{"compound": "Os (osmium)", "space_group": "P63/mmc, no. 194", "system": "freestanding 1.51-nm-thick (0001)-oriented thin film, 7 atomic layers", "method": "RPBE on rescaled r²SCAN geometries", "remark": "not checked against measurements", "energy per atom relative to the bulk crystal at 0 K [eV atom⁻¹]": 0.326, "excess energy per unit nominal surface area at 0 K [J/m²]": 2.77}
{"compound": "amorphous indium gallium zinc oxide with an atomic ratio of In:Ga:Zn = 3:2:1", "system": "O atom (bonded to 2 In, 1 Ga and 1 Zn; to 1 In, 1 Ga and 1 Zn without the defect; 3.67 Å from the defect) at interstitial H (charge -1; as a hydroxyl; nearest metals Ga at 2.4 Å, In at 2.8 Å, In at 2.9 Å, In at 3.1 Å and Ga at 3.1 Å)", "method": "r2SCAN meta-GGA", "remark": "not checked against measurements; a learned potential made the glass; metals trap two of the electrons, and in HSE06 such forms are almost never as stable as charge +1; includes a lasting rearrangement of the glass; without the cell's charged background, about 0.2 eV higher per unit of positive charge; with the core hole its sign may differ", "O 1s binding energy shift in the initial-state approximation, relative to the O mean in the pristine film [eV]": -0.39, "change in the atom's initial-state O 1s binding energy on introducing the defect [eV]": -0.23}
{"compound": "alpha-alumina", "system": "As_Al, charge -1, spin 1/2, about C3 symmetry, nucleus: Al with 6 O at 1.79 to 1.99 Å, 3.94 Å from the atom with the most spin, mean of 3 alike", "method": "DD-PBE0 on HSE06 geometries", "remark": "the isotropic part lacks core polarization", "isotropic hyperfine parameter a for ²⁷Al [MHz]": 1.66, "b(²⁷Al) = (A∥ − A_iso)/2 [MHz]": 0.38}
{"compound": "hexagonal ZnO (P63mc) with H substituting for 6.25% of the O atoms (2.6×10²¹ cm⁻³)", "system": "periodic array of neutral dopants, at the undoped r2SCAN lattice, site symmetry 3m, no spin-orbit coupling", "method": "TASK on r²SCAN geometries", "remark": "the same calculation in HSE06 missed its lab check; another form is close in energy, and other methods may prefer it", "conductivity effective mass along c (pristine host, rigid-band model, same electron density) [m_e]": 0.545, "Drude effective mass transverse to the c axis of the dopant-free host with the same number of electrons in rigid bands [m_e]": 0.567}
{"compound": "monoclinic P21/c Hf0.5Zr0.5O2 co-doped with La (12.5%) and W (6.25%) on the cation sublattice", "system": "stress-free, one quasi-random Hf13Zr13La4W2O64 cell", "method": "r2SCAN meta-GGA", "remark": "not checked against measurements; the monoclinic phase is strongly distorted", "orientationally averaged ε∞": 4.73}
{"compound": "vapor-phase conversion of AlF3 and CH3 into AlF2 and CH3F by an abstraction mechanism", "method": "ωB97M-V//ωB97X-D3(BJ)", "ΔHr(T = 298 K) [kJ/mol]": 182.9, "ΔG of reaction at 100 °C and 1 bar [kJ/mol]": 177.5, "ΔG of reaction at 200 °C and 1 bar [kJ/mol]": 176.6, "ΔG of reaction at 300 °C and 1 bar [kJ/mol]": 176.0, "ΔG of reaction at 400 °C and 1 bar [kJ/mol]": 175.7}
{"compound": "clean TiN(100)", "system": "N atom (in C3H8N; bonded to 2 C, and to Ti of the surface) of the adsorbed product of the step Hf(NEtMe)4 → Hf(NEtMe)3* + NEtMe*, coverage 0.86 per nm²", "method": "PBEsol ΔSCF on r²SCAN+rVV10 geometries", "remark": "its lab check passed, but had no case like this; the product may have lower forms; the hole is probably overscreened in this small cell", "N 1s binding energy (referenced to the Fermi level, calibrated to one measured line) [eV]": 398.04, "XPS chemical shift of N 1s from the substrate component [eV]": 0.60}
{"compound": "Ru(0001), with a quarter layer of O in hcp hollows (2×2)", "system": "Ru atom (in O2Ru; bonded to 2 O, and to 2 Ru of the surface) of reacted RuO4 (split into O2Ru (on Ru) and 2 × O (on Ru)), coverage 0.99 per nm²", "method": "PBEsol ΔSCF on r²SCAN+rVV10 geometries", "remark": "not checked against measurements; other products may be lower; less sure for a transition metal in a compound", "Ru 3d5/2 binding energy shift relative to Ru bonded to 4 O in gas-phase RuO4, with the work function of the adsorbate-free surface added [eV]": -8.56}
{"compound": "the gas-phase dissociative electron attachment e⁻ + GeH2F2 → GeH2F + F⁻", "method": "CCSD(T)//ωB97X-D3(BJ)", "remark": "not checked against measurements", "0 K thermochemical threshold energy [eV]": 2.26}
{"compound": "second transition state in the aqueous cleavage of the Si-O bond of Si(OH)2F-OSiH3 (a cluster model of SiO2) by acid hydrolysis with H3O⁺", "system": "1 further explicit water, etchant at 1 mol/L, associative path; at this point: Si-O breaks and H transfer", "method": "B3LYP-D4/C-PCM", "remark": "a structure keeps a stray imaginary mode", "Si–O_LG distance (LG: leaving group) [Å]": 2.190, "abs(ν_imag) [cm^-1]": 187}
{"compound": "β-gallium oxide", "space_group": "C2/m, no. 12", "system": "Ge_Ga-V_O pair, charge +1, on the O site with 3 Ga at 1.84 to 1.94 Å and the Ga site with 4 O at 1.84 to 1.87 Å, atom: Ge with 3 O at 1.82 to 1.85 Å and 1 Ga at 2.58 Å, part of the defect", "method": "PBEsol ΔSCF on r²SCAN geometries", "remark": "such values missed their lab check", "Ge 2p core-level binding energy shift relative to substitutional Ge on the Ga site in charge state +1 [eV]": -0.84}
{"compound": "bare HfO2(001) (monoclinic, rearranged, 5.7 O replaced per nm², 2 Cl added per O removed)", "system": "1.05 nm² cell", "method": "RPBE//r²SCAN+rVV10", "remark": "a rebuilt layer, which a real surface needn't reach", "vacuum-level shift ΔE_vac from the unmodified surface, with the slab-interior potential as reference [eV]": 0.50}
{"compound": "bond cleavage in SiCl3CH3* yielding CH3* and SiCl3* on a hexagonal MoSi2(10-11) surface terminated by Si atoms", "method": "harmonic transition-state theory on r²SCAN+rVV10//rev-vdW-DF2", "remark": "the same calculation in rev-vdW-DF2 missed its lab check on barriers", "log10 k_fwd (s⁻¹) at 200 °C": -9.5, "log10 k_fwd (s⁻¹) at 300 °C": -5.5, "log10 k_fwd (s⁻¹) at 400 °C": -2.8, "log10(k_rev/s⁻¹) at 300 °C, per site at unit coverages": -7.8, "base-10 logarithm of the reactive sticking coefficient at 300 °C": -17.9}
{"compound": "restructured, hydroxylated h-La2O3(0001) surface bearing OH, after uptake of 6.7 HF molecules per nm²", "system": "reaction HF(g) → HF(surface, split or whole), 1.20 nm² cell", "method": "rev-vdW-DF2//r²SCAN+rVV10", "remark": "not checked against measurements; a rebuilt layer, which a real surface needn't reach", "ΔEr averaged over coverage from 0 to this value [eV]": -1.81, "mean ΔE_rxn from 5.0 nm⁻² up to this coverage [eV]": -1.49}
{"compound": "gaseous Rh(C2H5)(CO)2", "method": "ωB97X-D3(BJ)", "μ [D]": 2.65}
{"compound": "PhSH adsorbed on amorphous Si3N4 with 4.3 NH2 and 4.3 NH per nm²", "system": "coverage 0.86 per nm², intact", "method": "RPBE-D3//r²SCAN+rVV10", "remark": "not checked against measurements; one small patch, and a learned potential made the glass; the surface is metastable, as it has a lower form", "adsorption energy (negative if bound) [eV]": -0.84}
{"compound": "CaF2", "space_group": "Fm-3m", "system": "La on Ca's site, in its lowest form at each charge", "method": "r2SCAN meta-GGA", "remark": "not checked against measurements", "Ω_rel at q = 0 [Å³]": 13.3}
{"compound": "bare cubic TaN(100), distorted", "system": "C atom (in C3H9Si; bonded to 3 H and Si; C-Si 1.89 Å; one of 2 alike) of reacted SiMe3Cl (split into C3H9Si (on Ta) and Cl (on Ta)), coverage 0.65 per nm²", "method": "r²SCAN on r²SCAN+rVV10 geometries", "remark": "the thin slab distorts; the surface is metastable, as it has a lower form; other products may be lower", "ground-state q_Bader(C) [e]": -0.74, "QTAIM charge of C in the presence of the core hole, including the hole's charge [e]": -1.40, "screening electrons gained by the adsorbate with the core hole (Bader count, which overstates charge transfer)": 0.48, "full span of initial-state C 1s XPS shifts within the set of like atoms (highest − lowest) [eV]": 0.07}
{"compound": "H-passivated diamond(111) with a single H on each top-layer C", "system": "band of the C-H stretch of CH bonded to three C (5 modes per cell) at the reacting site before the step C-H* + MoO2Cl2 → C-MoO2Cl* + HCl, 0.9 nm² cell", "method": "rev-vdW-DF2", "mean length of the bonds involved in the stretch [Å]": 1.115}
{"compound": "RuO2(110)/BaTiO3(001)/RuO2(110) capacitor (P4mm film, O-terminated electrodes) under short-circuit conditions", "system": "11 cation planes thick, ending in TiO2, rutile RuO2 strained to fit the film, abrupt single-domain model, at the interface that the polarization points toward", "method": "r²SCAN+rVV10", "remark": "not checked against measurements", "distance along the interface normal from the film's last cations to the 1st electrode layer [Å]": 1.63, "out-of-plane buckling of the electrode's atomic layer adjacent to the film [Å]": 0.06, "total Bader charge in the interface-side half of the electrode slab [e/nm²]": -1.01, "average Bader charge of the film's outermost O atoms [e]": -1.13, "max. height of film O above the film's terminating cation layer [Å]": 0.73}
{"compound": "reaction ring-C6* → chain-C6* on Si-terminated PtSi(011) (axes b < a < c)", "system": "chain-C6: a chain of bare carbon atoms, ring-C6: a ring of bare carbon atoms", "method": "rev-vdW-DF2", "remark": "not checked against measurements", "reaction energy for separately adsorbed reactants and products [eV]": -0.94}
{"compound": "Si–Si oxidation reaction between the HO2⁻ anion and the SiH2(OH)–SiH2OH molecular cluster model of silicon in water", "system": "3 further explicit waters, etchant at 1 mol/L, multistep oxidation", "method": "r²SCAN-D4/SMD//B3LYP-D4", "remark": "this method missed its lab check; the change with temperature is unreliable", "lg(k/s⁻¹) per bond from Eyring theory at 80 °C and c(etchant) = 1 mol/L": 8.3}
{"compound": "4H-silicon carbide", "space_group": "P63mc, no. 186", "system": "F_C, 4H polytype, charge 0, spin 1/2, on the quasi-cubic site of C, about Cs symmetry, nucleus: Si with 3 C at 1.83 to 1.85 Å, with the most spin", "method": "r²SCAN on HSE06 geometries", "local spin population from Voronoi analysis [electrons]": 0.368}
{"compound": "GaN (gallium nitride)", "system": "Cr_Ga, net spin 3 μB at charge 0 and 4 μB at charge -1", "method": "r2SCAN meta-GGA", "remark": "one charge would lose its carrier to a band", "configuration coordinate displacement ΔQ for the 0/-1 transition [amu^½ Å]": 1.22, "maximum ionic displacement between the 0 and -1 charge states [Å]": 0.14}